With AM05, we obtain for L12 Ag3Au [Pm-3m] a density of states within about 0.2 eV of the Fermi level of 0.307 states/eV per atom, a mean Fermi velocity of 10.70 10⁵ m/s, a shear modulus (Hill average) of 36.44 GPa, a Young's modulus (Hill average) of 99.38 GPa, an elastic constant C11 of 144.8 GPa and an elastic constant C12 of 109.6 GPa.
Calculations on TaPd [P4/nmm] with DFT-PBEsol yield a density of states within about 0.2 eV of the Fermi level of 0.539 states/eV per atom and a mean Fermi velocity of 4.534 10⁵ m/s.
Calculations on LaAuAl3 [I4mm] (at p = 3 GPa) with PW91 yield a density of states within about 0.2 eV of the Fermi level of 0.251 states/eV per atom.
With WC, we obtain for TiWAl6 [P4/mmm] (-2.4% biaxial strain in the (001) plane, other dimensions held) a density of states within about 0.2 eV of the Fermi level of 0.305 states/eV per atom.
Calculations on perovskite-type YRh3B [Pm-3m] (biaxially strained by +3% in the (110) plane) with DFT-PBEsol yield a density of states within about 0.2 eV of the Fermi level of 0.707 states/eV per atom, an energy relative to the unstrained cell of 25.96 meV/atom and a mean in-plane stress, positive in tension of 9.416 GPa.
With DFT-r2SCAN, we obtain for GeSi3C3Sn [Cm] (biaxially strained by +0.5% in the (100) plane) a density of states within about 0.2 eV of the Fermi level of 0.076 states/eV per atom, an energy relative to the unstrained cell of 0.748 meV/atom and a mean in-plane stress, positive in tension of 1.847 GPa.
Calculations on rock-salt AlAs [Fm-3m] with DFT-PBE yield a density of states within about 0.2 eV of the Fermi level of 0.418 states/eV per atom, a mean Fermi velocity of 7.333 10⁵ m/s and an energy relative to the zinc blende structure of 279.2 meV/atom.
Calculations on calcium trisulfide [Pmm2] with DFT (LDA) (remark: doubtful) yield a density of states within about 0.2 eV of the Fermi level of 0.160 states/eV per atom.
Calculations on TaHf2S4Se2 [P-3m1] with DFT (LDA) yield a density of states within about 0.2 eV of the Fermi level of 0.297 states/eV per atom.
Calculations on CrCuSeTe [P3m1] with DFT (LDA) yield a density of states within about 0.2 eV of the Fermi level of 0.254 states/eV per atom, a mean Fermi velocity of 3.398 10⁵ m/s, a spin polarisation near the Fermi level of 66.19 % and a largest spin moment on one atom of 3.010 μB.
With DFT-r2SCAN, we obtain for BaAu3Ga4 [P4/mmm] a density of states within about 0.2 eV of the Fermi level of 0.402 states/eV per atom.
With rev-vdW-DF2, we obtain for Nb3Pt3SnGeSi2 [Pm] (on the lattice of Nb3Co3SnGeSi2) a density of states within about 0.2 eV of the Fermi level of 0.432 states/eV per atom.